Computed values

SnPtS4 [P2/m], sheet, 2 layers
functional: DFT (LDA)
ionisation energy: 6.33 eV